a free-standing (100) film of 6 cation layers cut from antipolar orthorhombic (Pbca) HfO2, indexed on a 10.0 × 5.2 × 5.0 Å cell, at +1.5% biaxial strain, bare by one-shot HSE06 on r2SCAN+rVV10 orbitals and geometries (remark: not checked against measurements; it may have no barrier to the lower form; only metastable; the k-mesh can miss a band edge) -> two-surface average ionization energy (IE) 8.18 eV, mean of the top- and bottom-surface EAs 2.79 eV, theoretical band gap Eg (counting any surface states) 5.39 eV
MnCl2(10-14), reaction Mn* + 2 Cl* + 2 Hhfac(g) → Mn vacancy + Mn(hfac)2(g) + 2 HCl(g) at a top Mn atom (originally bonded to 5 Cl), 1.58 nm² cell by RPBE//r2SCAN+rVV10 (remark: r2SCAN+rVV10 missed its lab check on which materials etch) -> overall reaction energy per atom removed 1.03 eV
Zr + Au system (two neutral atoms in free space), lowest electronic state found by scalar-relativistic r2SCAN -> E_HOMO at R = 0.8 Å -3.57 eV, E_HOMO at R = 0.9 Å -3.59 eV, E_HOMO at R = 1 Å -3.57 eV, E_HOMO at R = 1.1 Å -3.60 eV, E_HOMO at R = 1.2 Å -3.65 eV, E_HOMO at R = 1.3 Å -3.66 eV
glassy InGaZnO₄, one H2O molecule, at one cell's lowest site, centred 2.05 Å from the nearest atom of the undisturbed glass, closest contact H to O 1.31 Å by PBE0-D3(BJ) on r2SCAN+rVV10 geometries (remark: not checked against measurements; a learned potential made the glass; bonds of the glass change; for the intact gas, which may also react with the glass) -> insertion energy (from the gas phase, negative when bound) -0.26 eV